DFT results

When Mn5HgBr12 in C2/m is calculated with r2SCAN+U+rVV10 shifted to the HSE06 gap, the onset of direct absorption at 1 per μm is 3.52 eV, the computed onset above band gap is 0.31 eV, the onset of direct absorption at 10 per μm is 4.39 eV, the direct absorption at 589 nm is 0.00 per μm and the efficiency of an ideal solar cell 0.5 μm thick by direct absorption is 1.4 %. When Nb2HgO6 in C2/m is calculated with r2SCAN shifted to the HSE06 gap, the onset of direct absorption at 1 per μm is 4.19 eV, the computed onset above band gap is 0.58 eV, the onset of direct absorption at 10 per μm is 5.18 eV, the direct absorption at 589 nm is 0.00 per μm and the efficiency of an ideal solar cell 0.5 μm thick by direct absorption is 0.0 %. We ran r2SCAN+rVV10 shifted to the HSE06 gap on C13H15Cl2NO in P21 and found that its onset of direct absorption at 1 per μm is 5.28 eV, its computed onset above band gap is 0.12 eV, its onset of direct absorption at 10 per μm is 5.57 eV, its direct absorption at 589 nm is 0.00 per μm and its efficiency of an ideal solar cell 0.5 μm thick by direct absorption is 0.0 %. When HgB2F6 in C2/c is calculated with r2SCAN+rVV10 shifted to the HSE06 gap, the onset of direct absorption at 1 per μm is 3.85 eV, the computed onset above band gap is 0.11 eV, the onset of direct absorption at 10 per μm is 4.38 eV, the direct absorption at 589 nm is 0.00 per μm and the efficiency of an ideal solar cell 0.5 μm thick by direct absorption is 0.2 %. When BeC4O4·4H2O in Cmcm is calculated with r2SCAN+rVV10 shifted to the HSE06 gap, the onset of direct absorption at 1 per μm is 4.78 eV, the computed onset above band gap is 0.16 eV, the onset of direct absorption at 10 per μm is 5.53 eV, the direct absorption at 589 nm is 0.00 per μm and the efficiency of an ideal solar cell 0.5 μm thick by direct absorption is 0.0 %. When Al2NaCsBr8 in R-3 is calculated with r2SCAN+rVV10 shifted to the HSE06 gap, the onset of direct absorption at 1 per μm is 5.80 eV, the computed onset above band gap is 0.14 eV, the onset of direct absorption at 10 per μm is 6.49 eV, the direct absorption at 589 nm is 0.00 per μm and the efficiency of an ideal solar cell 0.5 μm thick by direct absorption is 0.0 %. When C16H17BrClNO2 in P-1 is calculated with r2SCAN+rVV10 shifted to the HSE06 gap, the onset of direct absorption at 1 per μm is 5.35 eV, the computed onset above band gap is 0.07 eV, the onset of direct absorption at 10 per μm is 5.48 eV, the direct absorption at 589 nm is 0.00 per μm and the efficiency of an ideal solar cell 0.5 μm thick by direct absorption is 0.0 %. When Ba2SrB2O6 in C2/m is calculated with r2SCAN shifted to the HSE06 gap, the onset of direct absorption at 1 per μm is 6.26 eV, the computed onset above band gap is 0.93 eV, the onset of direct absorption at 10 per μm is 7.05 eV, the direct absorption at 589 nm is 0.00 per μm and the efficiency of an ideal solar cell 0.5 μm thick by direct absorption is 0.0 %. When Cs2TeCl4F2 in I4/mmm is calculated with r2SCAN+rVV10 shifted to the HSE06 gap, the onset of direct absorption at 1 per μm is 3.78 eV, the computed onset above band gap is 0.35 eV, the onset of direct absorption at 10 per μm is 3.78 eV, the direct absorption at 589 nm is 0.00 per μm and the efficiency of an ideal solar cell 0.5 μm thick by direct absorption is 0.3 %. When CeScO3Cl in C2/m is calculated with r2SCAN shifted to the HSE06 gap, the onset of direct absorption at 1 per μm is 3.58 eV, the computed onset above band gap is 0.02 eV, the onset of direct absorption at 10 per μm is 3.74 eV, the direct absorption at 589 nm is 0.00 per μm and the efficiency of an ideal solar cell 0.5 μm thick by direct absorption is 0.9 %. We ran r2SCAN shifted to the HSE06 gap on K2WO2(P2O7) in C2/c and found that its onset of direct absorption at 1 per μm is 5.54 eV, its computed onset above band gap is 0.01 eV, its onset of direct absorption at 10 per μm is 5.64 eV, its direct absorption at 589 nm is 0.00 per μm and its efficiency of an ideal solar cell 0.5 μm thick by direct absorption is 0.0 %. We ran r2SCAN shifted to the HSE06 gap on WLa3O6Cl3 in P63/m and found that its onset of direct absorption at 1 per μm is 4.62 eV, its computed onset above band gap is 0.06 eV, its onset of direct absorption at 10 per μm is 4.94 eV, its direct absorption at 589 nm is 0.00 per μm and its efficiency of an ideal solar cell 0.5 μm thick by direct absorption is 0.0 %. When cesium hexachlorocerate(IV) in P-3m1 is calculated with r2SCAN+rVV10 shifted to the HSE06 gap, the onset of direct absorption at 1 per μm is 3.40 eV, the computed onset above band gap is 0.19 eV, the onset of direct absorption at 10 per μm is 3.45 eV, the direct absorption at 589 nm is 0.00 per μm and the efficiency of an ideal solar cell 0.5 μm thick by direct absorption is 1.7 %. We ran r2SCAN shifted to the HSE06 gap on silver tetrafluoroaurate in I4/mcm and found that its onset of direct absorption at 1 per μm is 2.85 eV, its computed onset above band gap is 0.18 eV, its onset of direct absorption at 10 per μm is 3.02 eV, its direct absorption at 589 nm is 0.00 per μm and its efficiency of an ideal solar cell 0.5 μm thick by direct absorption is 6.2 %. We ran r2SCAN shifted to the HSE06 gap on Ti2Ga2O7 in P21/c and found that its onset of direct absorption at 1 per μm is 5.29 eV, its computed onset above band gap is 0.26 eV, its onset of direct absorption at 10 per μm is 5.62 eV, its direct absorption at 589 nm is 0.00 per μm and its efficiency of an ideal solar cell 0.5 μm thick by direct absorption is 0.0 %. We ran r2SCAN+U shifted to the HSE06 gap on Y2NiMnO6 in P21/c and found that its onset of direct absorption at 1 per μm is 3.37 eV, its computed onset above band gap is 0.31 eV, its onset of direct absorption at 10 per μm is 3.43 eV, its direct absorption at 589 nm is 0.00 per μm and its efficiency of an ideal solar cell 0.5 μm thick by direct absorption is 1.7 %. We ran r2SCAN+rVV10 shifted to the HSE06 gap on TaCaRbS4 in P21/m and found that its onset of direct absorption at 1 per μm is 3.68 eV, its computed onset above band gap is 0.31 eV, its onset of direct absorption at 10 per μm is 3.82 eV, its direct absorption at 589 nm is 0.00 per μm and its efficiency of an ideal solar cell 0.5 μm thick by direct absorption is 0.8 %. We ran r2SCAN+rVV10 shifted to the HSE06 gap on C18H17BrOTi in P-1 and found that its onset of direct absorption at 1 per μm is 3.44 eV, its computed onset above band gap is 0.03 eV, its onset of direct absorption at 10 per μm is 4.52 eV, its direct absorption at 589 nm is 0.00 per μm and its efficiency of an ideal solar cell 0.5 μm thick by direct absorption is 1.2 %. When VCs2Cl4 in I4/mmm is calculated with r2SCAN+U+rVV10 shifted to the HSE06 gap, the onset of direct absorption at 1 per μm is 5.44 eV, the computed onset above band gap is 1.38 eV, the onset of direct absorption at 10 per μm is 5.63 eV, the direct absorption at 589 nm is 0.00 per μm and the efficiency of an ideal solar cell 0.5 μm thick by direct absorption is 0.0 %. We ran r2SCAN+rVV10 shifted to the HSE06 gap on C15H22O2 in C2 and found that its onset of direct absorption at 1 per μm is 4.58 eV, its computed onset above band gap is 0.10 eV, its onset of direct absorption at 10 per μm is 5.00 eV, its direct absorption at 589 nm is 0.00 per μm and its efficiency of an ideal solar cell 0.5 μm thick by direct absorption is 0.0 %. When CoPO4·H2O in C2/c is calculated with r2SCAN+U shifted to the HSE06 gap, the onset of direct absorption at 1 per μm is 2.89 eV, the computed onset above band gap is 0.08 eV, the onset of direct absorption at 10 per μm is 2.90 eV, the direct absorption at 589 nm is 0.00 per μm and the efficiency of an ideal solar cell 0.5 μm thick by direct absorption is 5.7 %. We ran r2SCAN+U shifted to the HSE06 gap on Li2NiPO4F in Pnma and found that its onset of direct absorption at 1 per μm is 5.50 eV, its computed onset above band gap is 0.10 eV, its onset of direct absorption at 10 per μm is 6.02 eV, its direct absorption at 589 nm is 0.00 per μm and its efficiency of an ideal solar cell 0.5 μm thick by direct absorption is 0.0 %. When Bi3B5O12 in Pnma is calculated with r2SCAN shifted to the HSE06 gap + SOC, the onset of direct absorption at 1 per μm is 4.42 eV, the computed onset above band gap is 0.16 eV, the onset of direct absorption at 10 per μm is 4.85 eV, the direct absorption at 589 nm is 0.00 per μm and the efficiency of an ideal solar cell 0.5 μm thick by direct absorption is 0.0 %. When C4H2N4S4 in C2/c is calculated with r2SCAN+rVV10 shifted to the HSE06 gap, the onset of direct absorption at 1 per μm is 4.35 eV, the computed onset above band gap is 0.02 eV, the onset of direct absorption at 10 per μm is 4.73 eV, the direct absorption at 589 nm is 0.00 per μm and the efficiency of an ideal solar cell 0.5 μm thick by direct absorption is 0.0 %.